| Crystal | Symmetry | Case | Functional | Remark | Result |
|---|---|---|---|---|---|
| Zn₄SSeTe₂ | Amm2 | - | GGA-PBEsol | - | energy of formation -0.53 eV/atom |
| Cu₄Zr₂Se₃S₃ | Cm | - | MN15 | - | theoretical band gap 2.73 eV |
| Ba₃SrPt₂I₂ | Pm | - | r²SCAN | - | volume 36.3 Å³/atom |
| KHgInBr₆ | P312 | - | GGA-PBEsol | - | volume 34.4 Å³/atom |
| KZrO3 | C2/m | - | HSEsol+SOC | - | theoretical band gap 4.88 eV |
| KMg4Bi3 | R-3m | - | PET-MAD-S 1.6 (machine-learned potential) | - | elastic constant C44 18.76 GPa; Poisson's ratio (Hill average) 0.227; longitudinal speed of sound in a polycrystal 3.278 km/s; transverse speed of sound in a polycrystal 1.948 km/s; elastic Debye temperature 201.9 K |
| WMoO₆ | R3m | -1% uniaxial strain parallel to [0001] | PET-MAD-S 1.6 (machine-learned potential) | - | volume 14.1 Å³/atom |
| TaIrAu | Imm2 | - | GGA-PBEsol | - | energy of formation -0.36 eV/atom |
| La₂ScAlO₆ | R3̄ | - | PET-OMat-S (machine-learned potential) | - | shear modulus (Hill average) 82.82 GPa; Young's modulus (Hill average) 213.0 GPa; elastic constant C11 294.1 GPa; elastic constant C12 123.2 GPa; elastic constant C13 94.52 GPa; elastic constant C33 282.0 GPa |
| γ-molybdenum monocarbide | - | +2% (101̄0) biaxial strain | MS2 | - | density of states within about 0.2 eV of the Fermi level 0.207 states/eV per atom; mean Fermi velocity 5.379 10⁵ m/s; energy relative to the unstrained cell 19.82 meV/atom; mean in-plane stress, positive in tension 15.13 GPa |
| InAl₂AsBi₂ | P3m1 | - | HSE | without LO-TO splitting | top optical phonon 308 cm-1 |
| Mn7Ir | I4/mmm | - | GGA-PBEsol | doubtful | transverse speed of sound in a polycrystal 3.579 km/s; elastic Debye temperature 525.9 K |